DFT results

PET-OMat-S (machine-learned potential) gives NiAs-type PtSn in P63/mmc a formation energy of -0.6 eV atom⁻¹. In experiments on PtSn (P63/mmc), the formation enthalpy is -117 kJ/mol, or -0.607 eV/atom (NiAs type, 298 K).

PBEsol predicts that NaInSe2 in R-3m has a formation energy of -0.8 eV atom⁻¹.

revPBE gives a 2D slab of FeSe in P4/nmm, No. 129 (1-layer slab) (remark: doubtful: it includes the strain energy of another functional's geometry) a formation energy of 0.0 eV atom⁻¹.

r²SCAN+rVV10 gives InGa2Se2S in Cm, No. 8 (remark: doubtful: it includes the strain energy of another functional's geometry) a formation energy of -0.7 eV atom⁻¹.

PBEsol gives B4P3N in P-43m a formation energy of -0.3 eV atom⁻¹.

PBE+D3(BJ) predicts that a 2D slab of BiSbTe3 in R3m, No. 160 (1-layer slab) has a formation energy of -0.1 eV atom⁻¹.

SevenNet-0 (machine-learned potential) gives YInN2 in P4/mmm, No. 123 a formation energy of -0.8 eV atom⁻¹.

PBEsol predicts that Mg3Cu5 in C222 has a formation energy of 0.0 eV atom⁻¹.

LDA gives ordered GaP0.5Sb0.5 in P3m1, No. 156 (remark: doubtful: it includes the strain energy of another functional's geometry) a formation energy of -0.2 eV atom⁻¹.

PBEsol predicts that B20 MnSi (remark: doubtful: it includes the strain energy of another functional's geometry) has a formation energy of -0.6 eV atom⁻¹. In experiments on it, the formation enthalpy is -58.8 kJ/mol (298 K).

AM05 predicts that AgSbO3 in R-3c, No. 167 has a formation energy of -0.8 eV atom⁻¹.

PBEsol gives LaIrGe3 in I4mm a formation energy of -0.8 eV atom⁻¹.

PBEsol predicts that RuCuAl4 in R-3m, No. 166 has a formation energy of -0.2 eV atom⁻¹.

MACE-MPA-0 (machine-learned potential) predicts that Mg2CdZn3O6 in Cm has a formation energy of -1.9 eV atom⁻¹.

LAK predicts that PtPd3Si2Ge2 in Cmc2_1, No. 36 (remark: doubtful: it includes the strain energy of another functional's geometry) has a formation energy of -0.3 eV atom⁻¹.

PBEsol+D3 gives Li2BaMgAsPO8 in P3, No. 143 a formation energy of -2.5 eV atom⁻¹.